Task: estimate the DD-RSH-CAM result for a Cu_Zn center (site 2 of 2) in beryllium mercury zinc sulfide BeHgZn2S4 (R3m, no. 160) (1-in-8 replacement) (remark: doubtful).
Answer: net spin moment of the cell 0.000 μB and largest spin moment on one atom 0.000 μB

Q: What does HISS give for a Na_Ca center in calcium molybdenum oxide Ca2MoO5 (C2, no. 5) (1-in-8 replacement)?
A: The calculated widest gap near the Fermi level is 3.681 eV, the calculated gap between filled and empty levels is 3.681 eV, the net spin moment of the cell is 1 μB and the largest spin moment on one atom is 0.816 μB.

Task: estimate the HISS result for a neutral Va_Ba center (12-fold site) in barium lanthanum iron oxide Ba3LaFe2O9 (P-3m1, no. 164) (30-atom supercell).
Answer: net spin moment of the cell 13.1 μB and largest spin moment on one atom 3.286 μB

Task: estimate the TM result for a neutral Va_W center in yttrium tungsten nitride YWN3 (Cmcm, no. 63) (vs. pure elements, 30 atoms/cell) (remark: doubtful: it includes the strain energy of another functional's geometry).
Answer: defect formation energy 11.85 eV

Task: estimate the HSE06 result for a Cd_Sn center in Mg-Sc-Sn compound MgSc2Sn (P4/mmm, no. 123) (1-in-8 replacement).
Answer: density of states within about 0.4 eV of the Fermi level 0.724 states/eV per atom

Q: What does PBEsol give for a (001)-oriented surface of platinum copper arsenide Pt6Cu5As (Immm, no. 71) (11.8 Å thick film)?
A: The surface energy is 2.19 J/m².

Q: What does r2SCAN+SOC give for the (110) surface of Ir4Rh (I4/m) (8.5 Å film)?
A: The work function is 5.10 eV.

Q: What does r²SCAN give for K4FeOsRu2O12 (R3m, no. 160)?
A: The largest spin moment on one atom is 3.955 μB.

Q: What does HSE06 give for a Ta_Ti center (site 1 of 2) in Ti3GeO8 (P-4m2, no. 115) (1-in-12 replacement)?
A: The calculated gap between filled and empty levels is 0.000 eV.

Q: What does HSE06 give for Co2VSiGe (Cmcm, no. 63) (remark: doubtful: the cells may be in different spin or electronic states, so their differences needn't come from the stated change)?
A: The volume is 13.4 Å³ per atom.

Task: estimate the HSEsol result for a (100)-oriented surface of Ba-Ni-Ga compound BaNi2Ga2 (I4/mmm, no. 139) (8.3 Å thick film).
Answer: density of states within about 0.2 eV of the Fermi level 0.432 states/eV per atom

Task: estimate the HSE06 result for an As_Sn center (9-fold site) in Ca-Ni-Sn compound Ca2NiSn2 (C2/m, no. 12) (1-in-12 replacement) (remark: doubtful: it includes the strain energy of another functional's geometry).
Answer: substitution energy -1.07 eV

Q: What does PBEsol give for a neutral Va_Ge center (site 1 of 2) in ordered Ge1.5Si1.5N4 (P3, no. 143) (28-atom supercell)?
A: The net spin moment of the cell is 4 μB and the largest spin moment on one atom is 0.644 μB.

Task: estimate the LDA result for a Co_Ru center (site 4 of 5) in Ru-Ir compound Ru4Ir (P-6m2, no. 187) (4.17% Co doping).
Answer: density of states within about 0.4 eV of the Fermi level 0.871 states/eV per atom

Task: estimate the DSH result for GaB4P5 (Imm2, no. 44).
Answer: calculated widest gap near the Fermi level 1.018 eV and calculated gap between filled and empty levels 1.018 eV

Task: estimate the r²SCAN result for Sn substituting for Ta (site 2 of 2) in Ta2W3TiC6 (P4mm) (1 in 8).
Answer: density of states within about 0.4 eV of the Fermi level 0.360 states/eV per atom

Q: What does PBEsol give for S substituting for P (9-fold site) in CrNiP (P-62m) (1 in 9) (remark: doubtful)?
A: The substitution energy is 0.89 eV.

Q: What does PET-OMat-S (machine-learned potential) give for a neutral Ga_i center in Ag-Ga compound AgGa7 (Fm-3m, no. 225) (silver-rich, 32 atoms/cell) (remark: doubtful: the cell, or its vacuum, may be too small for this result)?
A: The defect formation energy is 0.26 eV.

Task: estimate the HSE06 result for a (110)-oriented surface of iron hafnium fluoride Fe2HfF8 (I-42m, no. 121) (10.4 Å thick film).
Answer: largest spin moment on one atom 3.609 μB

Task: estimate the OFR2 result for W substituting for Hf in ScHf2B6 (P-31m) (1 in 12) (remark: doubtful: it includes the strain energy of another functional's geometry).
Answer: substitution energy 1.60 eV

Q: What does PBEsol give for the lutetium sulfide LuS2 (C2/m, no. 12)?
A: The volume is 20.9 Å³ per atom.

Q: What does PBEsol give for a (010)-oriented surface of tantalum tin oxide Ta2SnO6 (C2/m, no. 12) (5.8 Å thick film)?
A: The surface energy is 0.83 J/m².

Task: estimate the LDA result for a neutral Va_Fe center in manganese iron bromide MnFeBr4 (R-3m, no. 166) (24-atom supercell).
Answer: density of states within about 0.4 eV of the Fermi level 0.598 states/eV per atom, spin polarisation near the Fermi level -12.09 %, net spin moment of the cell 33.81 μB and largest spin moment on one atom 4.742 μB

Task: estimate the MACE-MPA-0 (machine-learned potential) result for a (010)-oriented surface of Sr-Ag-Ga compound Sr2AgGa (Amm2, no. 38) (6.8 Å thick film).
Answer: surface energy 0.49 J/m²

Task: estimate the OFR2 result for TaMo2SeS5 (Cm, no. 8).
Answer: density of states within about 0.4 eV of the Fermi level 0.322 states/eV per atom

Q: What does PBEsol+SOC give for CsRbNp2Cu2S6 (Amm2)?
A: The net moment is 0.44 μB per atom.

Q: What does HSE06 give for a Ge_C center in vanadium aluminium carbide MAX phase (1-in-8 replacement) (remark: doubtful: it includes the strain energy of another functional's geometry)?
A: The substitution energy is 5.42 eV.

Q: What does PBEsol+SOC give for a Ca_Y center (site 1 of 2) in lanthanum yttrium scandium oxide LaY2Sc3O9 (P1, no. 1) (1-in-4 replacement)?
A: The net spin moment of the cell is 0.988 μB, the largest spin moment on one atom is 0.392 μB and the largest orbital moment on one atom, in size is 0.003 μB.

Task: estimate the WC result for dicobalt carbide (Pnnm, no. 58).
Answer: density of states within about 0.4 eV of the Fermi level 1.041 states/eV per atom

Task: estimate the MACE-MPA-0 (machine-learned potential) result for a neutral Va_Ge center (next to 2 Si and 2 Sn) in Sn5Ge3Si4 (P1, no. 1) (vs. pure elements, 24 atoms/cell).
Answer: defect formation energy 0.60 eV

Task: estimate the MACE-MPA-0 (machine-learned potential) result for the Co-Pd-Ni compound Co3Pd4Ni (P-6m2, no. 187).
Answer: bulk modulus 172 GPa

Task: estimate the r²SCAN result for ordered NbW0.5Mo0.5 (P4/mmm, no. 123).
Answer: density of states within about 0.4 eV of the Fermi level 0.656 states/eV per atom